First-principles data

rev-vdW-DF2 gives the surface reaction CH₃C(O)₂CHC(CH₃)O_ads → CH₃C(O)₂CHC(CH₂)O_ads + H_ads on single-crystal Ru(101̄5) a C-H separation at the saddle point for the dissociating bond of 1.45 Å, a magnitude of the imaginary vibrational wavenumber at the saddle point, slab kept rigid of 869 cm-1, a net atomic Bader charges summed over the adsorbate in the transition state of -1.54 e and a ZPE difference between transition state and initial state of -0.13 eV.
rev-vdW-DF2 predicts that the decomposition of surface-bound CNC(CH3)NC to surface-bound CNC(CH2)NC and hydrogen adatom on Rh(111) has a C-H separation at the saddle point for the dissociating bond of 1.83 Å, a magnitude of the imaginary vibrational wavenumber at the saddle point, slab kept rigid of 361 cm-1, a net atomic Bader charges summed over the adsorbate in the transition state of -0.69 e and a ZPE difference between transition state and initial state of -0.19 eV.
rev-vdW-DF2 gives the surface reaction CH₃CH₂CH₂CH_ads → CH₃CH₂CH₂C_ads + H_ads on single-crystal Ir(111) (remark: the saddle is mainly another motion than the bond's breaking) a C-H separation at the saddle point for the dissociating bond of 1.13 Å, a magnitude of the imaginary vibrational wavenumber at the saddle point, slab kept rigid of 38 cm-1, a net atomic Bader charges summed over the adsorbate in the transition state of -0.15 e and a ZPE difference between transition state and initial state of 0.00 eV.
rev-vdW-DF2 gives the surface step CCHCHCHCHCC* + O* → CCCHCHCHCC* + OH* on the (110) face of molybdenum a C-H separation at the saddle point for the dissociating bond of 1.60 Å, a d_TS(H-O), forming bond of 1.22 Å, a magnitude of the imaginary vibrational wavenumber at the saddle point, slab kept rigid of 1448 cm-1, a net atomic Bader charges summed over the adsorbate in the transition state of -3.41 e and a ZPE difference between transition state and initial state of -0.16 eV.
rev-vdW-DF2 predicts that the reaction CHCHCHCHC* → CCHCHCHC* + H* on Co(0001) has a C-H separation at the saddle point for the dissociating bond of 1.60 Å, a magnitude of the imaginary vibrational wavenumber at the saddle point, slab kept rigid of 736 cm-1, a net atomic Bader charges summed over the adsorbate in the transition state of -1.01 e and a ZPE difference between transition state and initial state of -0.11 eV.
rev-vdW-DF2 gives the surface reaction CH₃CN_ads → CH₂CN_ads + H_ads on single-crystal Ni(111) a C-H separation at the saddle point for the dissociating bond of 1.60 Å, a magnitude of the imaginary vibrational wavenumber at the saddle point, slab kept rigid of 1023 cm-1, a net atomic Bader charges summed over the adsorbate in the transition state of -0.71 e and a ZPE difference between transition state and initial state of -0.17 eV.
rev-vdW-DF2 predicts that CH₃CHCHC* dissociation into CH₂CHCHC* and H* on the Si-terminated C49-TiSi₂(021) surface (a < c < b) has a C-H separation at the saddle point for the dissociating bond of 1.51 Å, a magnitude of the imaginary vibrational wavenumber at the saddle point, slab kept rigid of 1153 cm-1, a net atomic Bader charges summed over the adsorbate in the transition state of -2.10 e and a ZPE difference between transition state and initial state of -0.18 eV.